First-principles data

According to rev-vdW-DF2, a sheet of 2H-NbTe2 (P63/mmc) (3 layers) has an electronic density of states near the Fermi level (within about 0.2 eV) of 1.011 states/eV per atom.
According to DFT (LDA), the BaCo2Si2 (101) surface (I4/mmm) (11.1 Å film) has an electronic density of states near the Fermi level (within about 0.2 eV) of 0.519 states/eV per atom.
According to rev-vdW-DF2, a 2D form of SbSe (C2/m) (2 layers) has an electronic density of states near the Fermi level (within about 0.2 eV) of 0.086 states/eV per atom.
According to DFT (LDA), the Fe2Co2Ge (0001) surface (R-3m) (12.4 Å film) has an electronic density of states near the Fermi level (within about 0.2 eV) of 0.729 states/eV per atom, a spin polarisation of the electronic states near the Fermi level of -23.52 % and a highest spin magnetic moment among all atomic sites of 2.810 μ_B.
According to DFT-PBEsol, the Mn2Fe2Co (11-20) surface (R3m) (3.6 Å film) (remark: doubtful) has an electronic density of states near the Fermi level (within about 0.2 eV) of 1.036 states/eV per atom, a spin polarisation of the electronic states near the Fermi level of -33.18 % and a highest spin magnetic moment among all atomic sites of 3.233 μ_B.
At the HSEsol level, Nb5Se4 (I4/m) shows an electronic density of states near the Fermi level (within about 0.2 eV) of 0.401 states/eV per atom.
According to r²SCAN+SOC, the CaLa4Au5 (110) surface (P4/mmm) (10.4 Å film) has an electronic density of states near the Fermi level (within about 0.2 eV) of 0.785 states/eV per atom.
According to r²SCAN+SOC, the Mg5In (100) surface (Amm2) (9.7 Å film) (remark: doubtful) has an electronic density of states near the Fermi level (within about 0.2 eV) of 0.413 states/eV per atom.
According to DFT-HSE06, a (11-20)-cut slab of Mg2Pd3Sb (about 9 Å thick (on the ordered crystal's own axes), with Cd for the outermost Mg) has an electronic density of states near the Fermi level (within about 0.2 eV) of 0.266 states/eV per atom.
According to DFT-HSE06, FePd2Zn (P4/mmm) has an electronic density of states near the Fermi level (within about 0.2 eV) of 0.288 states/eV per atom, a spin polarisation of the electronic states near the Fermi level of -37.80 % and a highest spin magnetic moment among all atomic sites of 3.486 μ_B.
According to DFT-HSE06, Ba2Pd6GeAs (R-3m) has an electronic density of states near the Fermi level (within about 0.2 eV) of 0.368 states/eV per atom.
At the DFT-HSE06 level, the (110) surface of GaSnBi (I4mm) (12.2 Å film) (remark: doubtful) shows an electronic density of states near the Fermi level (within about 0.2 eV) of 0.361 states/eV per atom.
According to DFT-r2SCAN, the ScTiSi (001) surface (P4/nmm) (14.3 Å film) has an electronic density of states near the Fermi level (within about 0.2 eV) of 0.768 states/eV per atom.
According to r²SCAN+SOC, the (100) surface of Pt2Sn (I4/mmm) (9.8 Å film) has an electronic density of states near the Fermi level (within about 0.2 eV) of 0.461 states/eV per atom.
At the rVV10 level, a 2D form of ordered PtS0.75Se0.75Te0.5 (Cm) (2 layers) shows an electronic density of states near the Fermi level (within about 0.2 eV) of 0.259 states/eV per atom.
According to DFT (LDA), La3Ni4Si2 (C2/m) has an electronic density of states near the Fermi level (within about 0.2 eV) of 0.783 states/eV per atom.
According to r²SCAN+rVV10, RuNi2Cu2 (R-3m) has an electronic density of states near the Fermi level (within about 0.2 eV) of 0.799 states/eV per atom.
According to HSEsol, ordered Hf0.5Zr1.5N (Amm2) has an electronic density of states near the Fermi level (within about 0.2 eV) of 0.360 states/eV per atom.
At the r²SCAN+D3(BJ) level, a sheet of Hf3VS2Se6 (Cm) (2 layers) shows an electronic density of states near the Fermi level (within about 0.2 eV) of 0.201 states/eV per atom, a spin polarisation of the electronic states near the Fermi level of 70.89 % and a highest spin magnetic moment among all atomic sites of 1.292 μ_B.
At the DFT-r2SCAN level, the TiFeCoGa (110) surface (F-43m) (6.1 Å film) (remark: doubtful) shows an electronic density of states near the Fermi level (within about 0.2 eV) of 0.704 states/eV per atom, a spin polarisation of the electronic states near the Fermi level of -39.86 % and a highest spin magnetic moment among all atomic sites of 2.644 μ_B.
According to optB88-vdW, the Hf5C4N (010) surface (Immm) (6.9 Å film) has an electronic density of states near the Fermi level (within about 0.2 eV) of 0.171 states/eV per atom.
At the TASK level, ordered W0.5Mo0.5Ge (P-6m2) shows an electronic density of states near the Fermi level (within about 0.2 eV) of 0.294 states/eV per atom and an average band velocity magnitude at E_F of 4.663 10⁵ m/s.
At the DFT (LDA) level, a (0001)-cut slab of Pt3Au2 (about 12 Å thick ({111} on the underlying cubic axes), with Ni for the outermost Pt) shows an electronic density of states near the Fermi level (within about 0.2 eV) of 1.732 states/eV per atom, a spin polarisation of the electronic states near the Fermi level of -75.30 % and a highest spin magnetic moment among all atomic sites of 0.638 μ_B.
At the DFT-HSE06 level, MoMnGaC (P-3m1) shows an electronic density of states near the Fermi level (within about 0.2 eV) of 0.312 states/eV per atom, a spin polarisation of the electronic states near the Fermi level of 18.40 % and a highest spin magnetic moment among all atomic sites of 3.055 μ_B.